| formula | functional | remark | Gibbs energy of reaction at 298 K and 1 bar [kJ/mol] | Gibbs energy of reaction at 500 K and 1 bar [kJ/mol] | Gibbs energy of reaction at 700 K and 1 bar [kJ/mol] |
|---|---|---|---|---|---|
| the gas-phase reaction Rh(OAc)3 + H2 → RhH(OAc)2 + AcOH | ωB97M-V//PBE0-D3(BJ) | not checked against measurements | -7 | -22 | -36 |